Relaxed structures from a DFT study of interstitial Fe at the 90° Shockley partial in Ge (Fd-3m)

They can include metastable forms and reference structures, such as a clean host or a free molecule. Learned potentials proposed many of the starting structures, and made any amorphous part.

The defect in the dipole's cell (FeGe576, charge +1, net moment 3 μB), relaxed in r2SCAN:
577
Lattice="19.6782 -19.7375 0.0104 21.9969 19.7375 -0.0297 0 0 16.0607" pbc="T T T"
Ge 20.504 -16.855 0.014
Ge 22.786 -16.018 0.013
Ge 15.736 -13.563 0.011
Ge 22.693 -13.561 0.009
Ge 18.054 -12.736 0.013
Ge 24.973 -12.696 0.006
Ge 11.008 -10.295 0.016
Ge 18.02 -10.269 0.009
Ge 24.944 -10.254 0.002
Ge 20.342 -9.45 0.007
Ge 20.366 -6.988 0.006
Ge 15.731 -6.16 0.002
Ge 22.688 -6.162 -0.002
Ge 29.569 -6.185 0.008
Ge 8.613 -6.144 0.009
Ge 15.834 -3.69 0.002
Ge 22.808 -3.701 0.006
Ge 29.609 -3.744 0.014
Ge 3.832 -2.877 0.02
Ge 18.207 -2.879 0.001
Ge 25.142 -2.874 -0.003
Ge 18.52 -0.427 0.008
Ge 1.129 0.416 0.03
Ge 35.528 2.823 0.002
Ge 7.672 2.916 -0.006
Ge 21.152 2.87 0
Ge 14.358 3.016 0.015
Ge 30.62 3.589 0.035
Ge 23.498 3.702 -0.001
Ge 37.83 3.709 -0.005
Ge 16.661 3.762 0.002
Ge 30.65 6.092 0.012
Ge 16.724 6.197 0.004
Ge 23.61 6.164 -0.002
Ge 32.999 6.937 -0.012
Ge 19.028 7.004 -0.002
Ge 25.952 6.974 0
Ge 25.984 9.443 -0.003
Ge 19.051 9.452 -0.001
Ge 14.457 10.245 0.024
Ge 21.354 10.281 -0.008
Ge 28.316 10.26 0.009
Ge 14.445 12.681 0.017
Ge 21.32 12.738 -0.012
Ge 28.291 12.738 -0.005
Ge 16.731 13.511 -0.015
Ge 23.624 13.564 -0.013
Ge 23.527 16.025 -0.015
Ge 18.907 16.838 -0.019
Ge 31.914 -2.975 0.135
Ge 3.495 -0.414 0.081
Ge 7.95 0.448 0.071
Ge 13.924 0.639 0.274
Ge 32.488 -0.639 0.684
Ge 11.605 0.647 1.304
Ge 34.8 -0.628 1.723
Ge 11.043 2.999 1.84
Ge 12.198 -6.083 1.942
Ge 12.234 -3.578 1.874
Ge 24.333 0.409 1.935
Ge 8.714 7.062 1.938
Ge 17.048 -16.852 2.021
Ge 19.342 -16.014 2.023
Ge 19.234 -13.557 2.018
Ge 26.122 -13.529 1.998
Ge 14.506 -12.794 2.018
Ge 21.536 -12.733 2.014
Ge 14.502 -10.297 2.01
Ge 21.499 -10.276 2.011
Ge 28.373 -10.252 1.979
Ge 16.84 -9.463 2.019
Ge 30.695 -9.521 2.003
Ge 9.839 -9.437 2.025
Ge 23.803 -9.441 2.011
Ge 30.651 -7.103 2.001
Ge 16.873 -6.983 2.022
Ge 23.815 -6.99 2.005
Ge 9.844 -6.927 2.012
Ge 19.217 -6.17 2.017
Ge 26.118 -6.159 1.978
Ge 5.035 -3.689 2.033
Ge 19.327 -3.703 2.021
Ge 26.244 -3.71 2.011
Ge 35.257 -3.012 2.005
Ge 21.676 -2.874 2.009
Ge 28.567 -2.921 2.039
Ge 7.357 -2.827 2.043
Ge 14.679 -2.817 1.987
Ge 28.803 -0.451 1.963
Ge 21.963 -0.419 1.989
Ge 17.491 0.423 2.038
Ge 39.371 0.422 1.985
Ge 4.263 2.885 2.014
Ge 17.719 2.879 2.014
Ge 24.656 2.861 1.994
Ge 34.176 3.534 1.998
Ge 27.051 3.646 1.988
Ge 20.04 3.704 2.01
Ge 6.508 3.766 1.98
Ge 13.273 3.893 1.997
Ge 27.129 6.128 1.996
Ge 34.161 6.056 1.992
Ge 20.147 6.161 2.006
Ge 13.301 6.297 2.008
Ge 29.491 6.921 2.037
Ge 15.611 7.027 2.012
Ge 22.467 6.994 2.004
Ge 29.508 9.427 2.014
Ge 15.62 9.455 2.022
Ge 22.502 9.456 2.003
Ge 17.91 10.277 2.008
Ge 24.823 10.279 2.001
Ge 17.875 12.72 2.003
Ge 24.797 12.746 1.999
Ge 20.161 13.556 1.998
Ge 27.117 13.58 2.002
Ge 20.06 16.006 1.988
Ge 22.337 16.848 1.991
Ge 22.019 19.31 2.001
Ge 32.988 -6.306 2.089
Ge 32.982 -3.82 2.138
Ge 15.178 -0.387 2.084
Ge 4.67 0.434 2.088
Ge 31.713 2.774 2.11
Ge 7.084 -0.356 2.196
Ge 31.092 0.37 2.402
Ge 11.741 -0.358 3.608
Ge 35.764 0.356 3.826
Ge 11.131 -2.766 3.909
Ge 38.18 -0.435 3.935
Ge 27.649 0.385 3.934
Ge 9.886 3.849 3.861
Ge 9.87 6.272 3.921
Ge 20.513 -16.851 4.031
Ge 22.792 -16.011 4.031
Ge 15.727 -13.582 4.02
Ge 22.688 -13.561 4.023
Ge 18.048 -12.75 4.023
Ge 24.976 -12.733 4.017
Ge 11.007 -10.302 4.027
Ge 18.02 -10.284 4.021
Ge 24.931 -10.289 4.015
Ge 20.342 -9.461 4.019
Ge 27.228 -9.479 3.998
Ge 13.335 -9.428 4.009
Ge 20.371 -6.999 4.019
Ge 27.127 -7.049 4.01
Ge 13.35 -6.924 3.985
Ge 29.447 -6.387 4.017
Ge 22.69 -6.165 4.016
Ge 8.683 -6.056 4.03
Ge 15.712 -6.131 4.027
Ge 29.617 -3.908 4.021
Ge 36.354 -3.767 4.042
Ge 22.8 -3.709 4.013
Ge 15.789 -3.649 4.034
Ge 8.671 -3.534 4.023
Ge 3.803 -2.887 4.03
Ge 18.184 -2.864 4.029
Ge 25.122 -2.882 4.009
Ge 3.476 -0.423 4.036
Ge 25.338 -0.425 3.982
Ge 1.15 0.425 4.01
Ge 20.871 0.417 4.033
Ge 28.162 2.815 4.035
Ge 35.489 2.827 3.979
Ge 14.294 2.905 3.981
Ge 21.165 2.871 4.014
Ge 7.62 3.014 4.014
Ge 16.606 3.708 4.018
Ge 23.513 3.699 4.002
Ge 37.812 3.687 3.989
Ge 16.701 6.161 4.02
Ge 23.622 6.166 4.006
Ge 32.999 6.925 4.011
Ge 19.01 6.98 4.012
Ge 25.967 6.98 4.001
Ge 12.161 7.055 4.015
Ge 19.042 9.431 4.01
Ge 12.155 9.472 4.021
Ge 26.003 9.46 4.003
Ge 14.467 10.215 4.04
Ge 21.344 10.269 4.011
Ge 28.341 10.295 4.012
Ge 21.31 12.726 4.008
Ge 28.339 12.792 4.004
Ge 16.746 13.533 4.023
Ge 23.612 13.553 4.005
Ge 23.507 16.01 3.998
Ge 18.919 16.853 3.997
Fe 31.741 -5.384 4.079
Ge 18.5 -0.411 4.086
Ge 14.035 0.443 4.063
Ge 30.607 3.576 4.149
Ge 30.645 6.083 4.08
Ge 14.492 12.636 4.077
Ge 31.893 -2.864 4.165
Ge 8.049 0.626 4.3
Ge 31.179 -0.568 4.745
Ge 10.359 0.638 5.341
Ge 28.874 -0.642 5.761
Ge 39.353 0.413 5.942
Ge 10.921 2.979 5.87
Ge 17.019 -16.862 6.032
Ge 19.322 -16.028 6.036
Ge 19.222 -13.568 6.034
Ge 26.12 -13.513 6.039
Ge 14.554 -12.74 6.028
Ge 21.527 -12.744 6.033
Ge 14.526 -10.262 6.014
Ge 21.488 -10.287 6.031
Ge 28.382 -10.262 6.005
Ge 23.792 -9.46 6.024
Ge 30.691 -9.488 6.036
Ge 9.838 -9.444 6.037
Ge 16.86 -9.447 6.026
Ge 16.889 -6.978 6.022
Ge 23.796 -7.013 6.031
Ge 9.844 -6.938 6.034
Ge 19.23 -6.167 6.025
Ge 26.096 -6.195 6.045
Ge 12.192 -6.091 6.01
Ge 26.191 -3.763 6.016
Ge 5.018 -3.711 6.027
Ge 19.342 -3.706 6.024
Ge 12.222 -3.588 5.984
Ge 28.508 -3.035 6.004
Ge 21.689 -2.873 6.022
Ge 35.206 -2.913 6.029
Ge 7.319 -2.824 6.019
Ge 21.982 -0.421 6.034
Ge 34.898 -0.449 5.95
Ge 24.314 0.425 6.015
Ge 4.269 2.899 6.028
Ge 17.706 2.872 6.028
Ge 24.633 2.877 6.021
Ge 13.232 3.736 5.998
Ge 20.037 3.697 6.019
Ge 27.005 3.687 6.021
Ge 34.319 3.668 6.025
Ge 6.52 3.79 6.043
Ge 34.231 6.144 6.014
Ge 13.269 6.181 6.009
Ge 20.145 6.158 6.02
Ge 27.11 6.157 6.021
Ge 8.73 7.042 5.956
Ge 15.576 6.981 6.03
Ge 22.469 6.983 6.015
Ge 15.602 9.421 6.048
Ge 22.501 9.445 6.016
Ge 29.498 9.452 6.029
Ge 17.901 10.243 6.019
Ge 24.823 10.265 6.013
Ge 17.88 12.685 6.018
Ge 24.791 12.732 6.009
Ge 20.157 13.556 6.014
Ge 27.109 13.561 6.011
Ge 20.066 16.014 6.012
Ge 22.346 16.853 6.008
Ge 22.04 19.319 5.981
Ge 30.64 -7.069 6.063
Ge 32.99 -6.275 6.097
Ge 32.98 -3.807 6.148
Ge 14.634 -2.816 6.067
Ge 6.803 -0.386 6.129
Ge 4.501 0.431 6.067
Ge 17.32 0.428 6.095
Ge 31.993 2.809 6.139
Ge 29.465 6.963 6.053
Ge 14.894 -0.348 6.203
Ge 32.623 0.396 6.448
Ge 10.228 -0.391 7.62
Ge 10.853 -2.803 7.916
Ge 27.928 0.348 7.866
Ge 36.042 0.385 7.925
Ge 9.888 3.838 7.911
Ge 20.504 -16.855 8.045
Ge 22.786 -16.018 8.044
Ge 15.735 -13.563 8.042
Ge 22.693 -13.561 8.04
Ge 18.054 -12.736 8.044
Ge 24.973 -12.696 8.038
Ge 11.008 -10.295 8.046
Ge 18.02 -10.269 8.04
Ge 24.944 -10.254 8.035
Ge 13.345 -9.454 8.024
Ge 20.342 -9.45 8.038
Ge 27.246 -9.438 8.012
Ge 13.377 -6.966 8.001
Ge 20.366 -6.988 8.04
Ge 27.264 -6.999 8.033
Ge 15.731 -6.16 8.032
Ge 22.688 -6.162 8.04
Ge 8.613 -6.144 8.039
Ge 36.338 -3.793 8.018
Ge 8.529 -3.668 8.028
Ge 15.835 -3.69 8.033
Ge 22.808 -3.701 8.032
Ge 18.207 -2.879 8.032
Ge 25.142 -2.874 8.025
Ge 18.521 -0.426 8.04
Ge 25.508 -0.429 7.964
Ge 38.345 -0.433 7.985
Ge 20.854 0.418 8.02
Ge 28.206 2.815 7.986
Ge 35.527 2.823 8.034
Ge 7.672 2.916 8.025
Ge 21.152 2.87 8.031
Ge 14.358 3.017 8.047
Ge 23.498 3.702 8.03
Ge 37.83 3.709 8.026
Ge 16.661 3.762 8.034
Ge 30.65 6.09 8.044
Ge 16.724 6.197 8.038
Ge 23.61 6.163 8.029
Ge 9.863 6.26 7.966
Ge 32.999 6.936 8.019
Ge 12.163 7.027 8.011
Ge 19.028 7.004 8.029
Ge 25.952 6.974 8.031
Ge 12.16 9.447 8.023
Ge 25.984 9.443 8.027
Ge 19.051 9.452 8.032
Ge 14.457 10.246 8.05
Ge 21.354 10.281 8.023
Ge 28.316 10.26 8.039
Ge 21.32 12.738 8.022
Ge 28.291 12.738 8.025
Ge 16.727 13.511 8.01
Ge 23.624 13.564 8.019
Ge 23.527 16.024 8.018
Ge 18.907 16.838 8.017
Ge 29.567 -6.183 8.065
Ge 29.612 -3.741 8.064
Ge 3.832 -2.877 8.05
Ge 3.495 -0.414 8.112
Ge 1.129 0.416 8.062
Ge 7.95 0.448 8.102
Ge 30.619 3.587 8.071
Ge 14.441 12.681 8.114
Ge 31.916 -2.976 8.188
Ge 13.925 0.639 8.305
Ge 32.486 -0.636 8.722
Ge 11.605 0.647 9.334
Ge 34.798 -0.628 9.756
Ge 12.235 -3.578 9.905
Ge 11.043 3 9.871
Ge 19.234 -13.557 10.048
Ge 26.123 -13.529 10.029
Ge 14.506 -12.794 10.049
Ge 21.537 -12.732 10.045
Ge 14.501 -10.297 10.04
Ge 21.501 -10.275 10.042
Ge 28.374 -10.253 10.015
Ge 16.84 -9.463 10.05
Ge 30.687 -9.5 10.034
Ge 23.804 -9.44 10.043
Ge 30.679 -7.082 10.046
Ge 23.829 -6.989 10.042
Ge 9.844 -6.927 10.042
Ge 19.216 -6.17 10.05
Ge 26.137 -6.168 10.037
Ge 12.198 -6.083 9.973
Ge 26.235 -3.715 10.037
Ge 35.227 -3.016 10.039
Ge 21.679 -2.874 10.038
Ge 14.679 -2.817 10.018
Ge 21.963 -0.419 10.022
Ge 28.805 -0.447 9.996
Ge 24.333 0.409 9.973
Ge 39.37 0.422 10.017
Ge 4.263 2.885 10.045
Ge 17.719 2.88 10.046
Ge 24.657 2.861 10.025
Ge 34.174 3.534 10.03
Ge 27.051 3.646 10.021
Ge 20.041 3.705 10.041
Ge 6.508 3.767 10.01
Ge 13.272 3.894 10.028
Ge 27.129 6.128 10.027
Ge 34.16 6.055 10.023
Ge 20.147 6.161 10.037
Ge 13.3 6.299 10.042
Ge 15.609 7.033 10.043
Ge 22.467 6.994 10.035
Ge 8.714 7.063 9.968
Ge 29.508 9.426 10.044
Ge 22.501 9.456 10.034
Ge 17.907 10.279 10.038
Ge 24.823 10.279 10.032
Ge 17.867 12.722 10.036
Ge 24.797 12.746 10.031
Ge 20.155 13.556 10.029
Ge 27.117 13.58 10.033
Ge 20.059 16.006 10.023
Ge 22.336 16.848 10.023
Ge 22.018 19.31 10.032
Ge 17.048 -16.852 10.052
Ge 19.342 -16.014 10.054
Ge 9.839 -9.437 10.055
Ge 16.872 -6.983 10.053
Ge 32.961 -6.274 10.142
Ge 5.036 -3.689 10.064
Ge 19.329 -3.703 10.05
Ge 28.546 -2.908 10.078
Ge 7.357 -2.827 10.073
Ge 15.178 -0.387 10.115
Ge 4.67 0.434 10.118
Ge 17.491 0.423 10.069
Ge 31.713 2.767 10.144
Ge 29.491 6.921 10.068
Ge 15.615 9.461 10.056
Ge 32.961 -3.852 10.191
Ge 7.084 -0.356 10.227
Ge 31.098 0.36 10.45
Ge 11.741 -0.358 11.638
Ge 11.131 -2.766 11.94
Ge 35.763 0.356 11.858
Ge 9.886 3.851 11.892
Ge 24.976 -12.73 12.047
Ge 24.936 -10.287 12.045
Ge 20.342 -9.461 12.05
Ge 27.228 -9.468 12.028
Ge 13.335 -9.428 12.039
Ge 20.374 -6.999 12.049
Ge 27.228 -7.041 12.04
Ge 13.349 -6.924 12.016
Ge 29.536 -6.307 12.045
Ge 22.693 -6.166 12.047
Ge 22.8 -3.709 12.043
Ge 25.121 -2.883 12.039
Ge 25.347 -0.426 12.016
Ge 38.177 -0.437 11.965
Ge 1.15 0.425 12.04
Ge 27.661 0.385 11.972
Ge 35.489 2.827 12.01
Ge 14.294 2.905 12.012
Ge 21.165 2.871 12.045
Ge 7.621 3.015 12.044
Ge 16.605 3.711 12.048
Ge 23.513 3.699 12.033
Ge 37.811 3.687 12.019
Ge 16.699 6.165 12.05
Ge 23.622 6.166 12.036
Ge 9.872 6.274 11.951
Ge 32.999 6.925 12.041
Ge 19.009 6.982 12.042
Ge 25.967 6.979 12.032
Ge 12.159 7.068 12.045
Ge 19.04 9.433 12.04
Ge 26.003 9.459 12.034
Ge 21.342 10.27 12.042
Ge 28.341 10.295 12.043
Ge 21.307 12.726 12.037
Ge 28.339 12.792 12.035
Ge 23.61 13.553 12.035
Ge 23.508 16.01 12.029
Ge 18.907 16.85 12.028
Ge 20.514 -16.85 12.061
Ge 22.792 -16.01 12.062
Ge 15.728 -13.582 12.051
Ge 22.689 -13.56 12.053
Ge 18.048 -12.75 12.053
Ge 11.007 -10.302 12.058
Ge 18.021 -10.283 12.051
Ge 8.684 -6.056 12.061
Ge 15.711 -6.131 12.057
Ge 29.574 -3.903 12.055
Ge 36.341 -3.771 12.072
Ge 15.79 -3.649 12.065
Ge 8.671 -3.534 12.053
Ge 3.803 -2.887 12.061
Ge 18.186 -2.864 12.06
Ge 3.476 -0.424 12.066
Ge 18.5 -0.411 12.117
Ge 14.035 0.443 12.094
Ge 20.871 0.416 12.065
Ge 28.164 2.815 12.067
Ge 30.645 6.082 12.111
Ge 12.153 9.486 12.051
Ge 14.465 10.242 12.07
Ge 14.455 12.663 12.103
Ge 16.722 13.525 12.053
Ge 31.799 -2.996 12.208
Ge 30.608 3.576 12.179
Ge 8.05 0.627 12.33
Ge 31.236 -0.646 12.752
Ge 10.359 0.638 13.372
Ge 28.916 -0.642 13.781
Ge 10.921 2.98 13.9
Ge 14.527 -10.262 14.044
Ge 28.382 -10.263 14.029
Ge 26.116 -6.204 14.046
Ge 12.192 -6.091 14.04
Ge 12.222 -3.588 14.015
Ge 28.481 -3.02 14.029
Ge 7.319 -2.823 14.05
Ge 34.895 -0.449 13.982
Ge 24.317 0.424 14.044
Ge 39.353 0.412 13.971
Ge 13.232 3.738 14.028
Ge 20.037 3.697 14.049
Ge 34.231 6.143 14.044
Ge 13.268 6.183 14.035
Ge 20.144 6.158 14.049
Ge 8.73 7.042 13.986
Ge 22.468 6.983 14.045
Ge 22.501 9.445 14.045
Ge 17.899 10.245 14.049
Ge 24.823 10.265 14.044
Ge 17.873 12.687 14.043
Ge 24.791 12.732 14.039
Ge 20.152 13.557 14.043
Ge 27.109 13.561 14.041
Ge 20.065 16.014 14.037
Ge 22.345 16.853 14.037
Ge 22.04 19.319 14.011
Ge 17.019 -16.862 14.062
Ge 19.322 -16.028 14.066
Ge 19.223 -13.568 14.065
Ge 26.121 -13.513 14.069
Ge 14.554 -12.741 14.058
Ge 21.528 -12.743 14.063
Ge 21.49 -10.286 14.061
Ge 23.793 -9.459 14.052
Ge 30.681 -9.467 14.066
Ge 9.838 -9.444 14.067
Ge 16.86 -9.447 14.056
Ge 16.888 -6.978 14.052
Ge 23.811 -7.012 14.055
Ge 30.675 -7.047 14.073
Ge 9.844 -6.938 14.064
Ge 32.967 -6.258 14.102
Ge 19.228 -6.167 14.053
Ge 26.18 -3.769 14.051
Ge 5.018 -3.711 14.058
Ge 19.344 -3.706 14.055
Ge 21.692 -2.873 14.054
Ge 35.177 -2.916 14.055
Ge 14.634 -2.816 14.098
Ge 21.984 -0.421 14.065
Ge 4.501 0.431 14.098
Ge 17.319 0.428 14.125
Ge 4.27 2.898 14.058
Ge 17.706 2.872 14.058
Ge 24.634 2.876 14.052
Ge 27.007 3.685 14.052
Ge 34.316 3.667 14.055
Ge 6.52 3.79 14.073
Ge 27.111 6.155 14.052
Ge 15.574 6.987 14.059
Ge 29.464 6.964 14.082
Ge 15.597 9.428 14.072
Ge 29.498 9.452 14.059
Ge 32.96 -3.839 14.163
Ge 6.803 -0.386 14.159
Ge 14.894 -0.348 14.233
Ge 31.992 2.804 14.168
Ge 32.617 0.391 14.464
Ge 10.228 -0.391 15.65
Ge 10.853 -2.803 15.946
Ge 27.944 0.342 15.883
Ge 9.889 3.838 15.942
Ge 27.246 -9.438 16.036
Ge 13.377 -6.966 16.031
Ge 36.337 -3.794 16.031
Ge 25.517 -0.43 15.989
Ge 38.347 -0.433 16.015
Ge 20.853 0.418 16.049
Ge 36.044 0.385 15.953
Ge 28.209 2.811 16.018
Ge 9.863 6.26 15.995
Ge 12.164 7.028 16.037
Ge 12.159 9.448 16.041
Ge 13.345 -9.454 16.054
Ge 27.265 -6.999 16.05
Ge 8.53 -3.668 16.058
